Simulation summary

Q: What does WC give for SrCa2F6 (P-31m) (+1.6% biaxial strain in the (0001) plane)?
A: The strain energy E_s is 1.828 meV/atom and the mean biaxial stress (tension positive) is 1.110 GPa.

Task: estimate the r2SCAN meta-GGA result for Na2PbCdCl6 (R3) (+1% uniaxial strain along [1-100]).
Answer: strain energy E_s 0.195 meV/atom and longitudinal stress in uniaxial tension (+) or compression (−) 0.238 GPa

Task: estimate the optB88-vdW result for SSeSn4Te2 (R3m, no. 160) (+3.6% biaxial strain in the (11-20) plane) (remark: doubtful: the cells may differ in a second way, such as a distortion that only some of them made, so their differences needn't come from the stated change).
Answer: strain energy E_s 13.15 meV/atom

Task: estimate the r2SCAN meta-GGA result for CdMg4O5 (I-4m2) (+2.25% shear strain between [001] and [100]).
Answer: strain energy E_s 1.213 meV/atom and shear stress 1.366 GPa

Task: estimate the PET-OMat-S+D3(BJ) (machine-learned potential) result for H2NNa (P-421m, no. 113) (-1.5% biaxial strain in the (001) plane, other dimensions held).
Answer: strain energy E_s 1.054 meV/atom and mean biaxial stress (tension positive) -1.230 GPa

Q: What does PET-MAD-S 1.6 (machine-learned potential) give for zinc-blende MgSe (F-43m) (+2.25% biaxial strain in the (111) plane, other dimensions held)?
A: The strain energy E_s is 9.178 meV/atom and the mean biaxial stress (tension positive) is 2.360 GPa.

Q: What does r2SCAN+D3(BJ) give for 3R-MoSSe (R3m, no. 160) (+1.5% biaxial strain in the (0001) plane, other dimensions held)?
A: The strain energy E_s is 6.438 meV/atom and the mean biaxial stress (tension positive) is 3.720 GPa.

Q: What does PET-OMat-S (machine-learned potential) give for Al3Pd2Y (P6/mmm, no. 191) (-1.5% biaxial strain in the (10-10) plane)?
A: The strain energy E_s is 5.637 meV/atom and the mean biaxial stress (tension positive) is -3.456 GPa.